Task: estimate the transition-state theory on rev-vdW-DF2//r²SCAN+rVV10 (no better than guessing on published processes) result for the initial uptake of MoCl5 with no inhibitor on bare Mo(110) versus bare amorphous HfO2 (precursor partial pressure 10 Pa) (remark: this method missed its lab check on sticking probabilities; first steps on ideal surfaces, not a film's selectivity; one patch of a glass that a learned potential made; this approach missed its lab check on selectivity; uptake on Mo(110) may be too high; uptake on bare HfO2 may be too high).
Answer: log10 of the uptake rate on Mo(110) over that on bare HfO2 (250 °C) 0.0, log10 of the uptake rate on Mo(110) over that on bare HfO2 (400 °C) 0.0 and log10 of the uptake rate on Mo(110) over that on bare HfO2 (550 °C) 0.0